Simulation summary

formula, space group, system, method, computed Eg [eV]
GaCrSe3, No. 36, -, hybrid DFT (HSE06), 1.1
TlSmSe2, No. 166, -, PBEsol+SOC, 0.0
RhWNb6 (100), No. 139, film thickness 9.1 Å, hybrid DFT (HSE06), 0.0
PdNi2Pt3Ca3Ge6, No. 22, -, hybrid DFT (HSE06), 0.0
MoTa, No. 139, -, hybrid DFT (HSE06), 0.0
GaAlNb6C2, No. 38, -, DFT (PBEsol), 0.0
AuRuLa4, No. 15, -, DFT (r2SCAN), 0.0
Sn2Ag8Mg (001), No. 12, film thickness 12.7 Å, DFT (PBEsol), 0.0
Al4Ni2Co (0001), No. 166, film thickness 6.5 Å, DFT (PBEsol), 0.0
NiRu3Zr2SiGe2, No. 6, -, DFT (r2SCAN), 0.0
Al5Ti4 (110), No. 139, film thickness 6.1 Å, hybrid DFT (HSE06), 0.0
Mo2CaSrO8, No. 82, -, hybrid DFT (HSE06), 5.2